DFT results

formula & functional & remark & energy per atom to add monolayer 1 from the unstrained bulk metal (negative if it wets) [eV] & energy per atom to add monolayer 2 from the unstrained bulk metal [eV] & change in surface energy from the first monolayer, against the bulk metal [J/m²] & binding energy per atom of the first monolayer against free atoms (positive if bound) [eV] \\
\hline
pseudomorphic Al on bare MgO(100) & rev-vdW-DF2 & the same calculation in r2SCAN+rVV10 missed its lab check on wetting & 0.78 & 0.12 & 1.43 & 2.56 \\